DFT results

Calculations on Rb3K2AgSb2 (space group R-3m, no. 166) with PBEsol yield an electron effective mass m* of 0.17 m₀.

Calculations on Os substituting for Fe in ScFeSi (space group P4/nmm) (1 in 8) with r2SCAN yield a lattice parameter a of 3.964 Å, a lattice parameter c of 6.000 Å, an average distance from the dopant site to its 4 nearest neighbors of 2.378 Å and a change in cell volume per atom of 1.829 %.

With LDA, we obtain for a (11-20) film of CdInSbSe (about 9 Å thick (on the ordered crystal's own axes)) a calculated smallest valence-to-conduction band gap at the same k-point of 1.043 eV.

Calculations on the point defect Pd(Cu) (site 1 of 2) in copper selenophosphate (space group Pmn2_1, no. 31) (1 of 12 replaced) with HSE06 (remark: doubtful: it includes the strain energy of another functional's geometry) yield a ΔE_sub of 1.00 eV.

With PET-OMat-S (machine-learned potential), we obtain for Cd4ZnSe2S3 (space group P1, no. 1) a bulk modulus K of 52 GPa.

Calculations on a (110) film of MgRuGa (about 14 Å thick, with In for the outermost Ga) with HISS yield a calculated VBM–CBM gap of 0.00 eV.

Calculations on the neutral point defect Zr(i) in Zr5Sb3 (space group P6_3/mcm, no. 193) (32-atom host supercell) with r2SCAN yield a DOS near E_F (about ±0.4 eV) of 0.693 states/eV per atom.

Calculations on the neutral point defect V(As) (site 1 of 4) in BeAs2 (space group P2_1/c, no. 14) (48-atom cell, As-rich growth conditions) with PBEsol yield a formation energy E_f of 2.84 eV.

Calculations on the (110) surface of SnGe2 (space group Imma, no. 74) (d_slab = 4.0 Å, hydrogen termination) with HSE06 yield a calculated smallest valence-to-conduction band gap at the same k-point of 3.676 eV.

Calculations on the point defect Te(Sb) in Ga3As2Sb (space group P-4m2, no. 115) (1 of 4 replaced) with HSE06 yield a calculated largest eigenvalue gap in the neighborhood of the Fermi level of 0.587 eV and a calculated energy gap between occupied and unoccupied states of 0.000 eV.

Calculations on the (010) surface of CaAg3Ga3 (space group P2_1/m, no. 11) (thickness t = 4.4 Å) with PBEsol yield a DOS near E_F (about ±0.2 eV) of 0.515 states/eV per atom.

With PBEsol, we obtain for Se substituting for Sb in B5P2AsSb2 (space group C2) (1 in 8) a ΔE_sub of 0.68 eV.

With r2SCAN, we obtain for the point defect Cd(Ga) in MnCoGa2 (space group I4/mmm, no. 139) (1 of 16 replaced) (remark: doubtful: it relaxed to a cell whose proportions differ from the given one's by over 8%) a ΔE_sub of 1.06 eV.

With HSE06, we obtain for the point defect S(N) (site 2 of 4) in Hf3Zr5N8 (space group P-1, no. 2) (1 of 16 replaced) (remark: doubtful: it includes the strain energy of another functional's geometry) a ΔE_sub of 2.41 eV.

With BEEF-vdW, we obtain for IrNi4Zn5 (space group P4/mmm, no. 123) (remark: doubtful: it includes the strain energy of another functional's geometry) a formation energy of -0.20 eV per atom.

Calculations on a (001) thin film of YMnGe (thickness t ≈ 14 Å (ordered-cell indices), Ga substitution at the outermost Y sites) with r2SCAN yield a DOS near E_F (about ±0.2 eV) of 0.631 states/eV per atom, a spin polarisation near the Fermi level of 4.97 % and a maximum site-projected spin moment of 3.477 μB.